At the PBEsol level, ScTi3Be2Si4 in Cm shows a ΔH_f of -0.68 eV per atom.